Computed values

ordered CaLi4As1.5P0.5 in Pm, #6 by optB88-vdW (remark: doubtful: it includes the strain energy of another functional's geometry) -> energy of mixing from CaLi4P2 and CaLi4As2 in the R-3m structure 2.010 meV/atom